PbCd3Se2TeS [Fmm2, no. 42]; DFT-HSE06; atomic volume: 32.0 Å3/atom
NaCd2InS4 [Cm, no. 8]; DFT-PBEsol; atomic volume: 25.5 Å3/atom
CsBr3 [Pnma, no. 62]; r2SCAN+rVV10; atomic volume: 37.9 Å3/atom
ZrSnGe2Si4O16 [Cm, no. 8]; DFT-PBEsol; atomic volume: 9.4 Å3/atom
CaCu3Si4O12 [Im-3]; MACE-MPA-0 (machine-learned potential); atomic volume: 8.7 Å3/atom
Rb2ZnGe [Cmcm]; DFT-PBEsol; atomic volume: 33.5 Å3/atom
VCu3Ru5 [Imm2, no. 44]; DFT-r2SCAN; atomic volume: 12.9 Å3/atom
Ba4Mo2S5O3 [C2/m, no. 12]; DFT-r2SCAN; atomic volume: 21.1 Å3/atom